First-principles data

| formula | space group | system | method | remark | theoretical electronic band gap [eV] |
|---|---|---|---|---|---|
| Na<sub>3</sub>Sr<sub>3</sub>GaSb<sub>4</sub> | P6<sub>3</sub>mc, no. 186 | - | HSE06 | - | 0.83 |
| X1-Tb<sub>2</sub>SiO<sub>5</sub> | - | - | HSE06 | 4f levels left out | 6.49 |
| Rb4BiIn(IO3)10 | C2 | no spin | r²SCANh | - | 4.37 |
| Hg2Tl2Te | R-3m | - | HSE06 | - | 0.00 |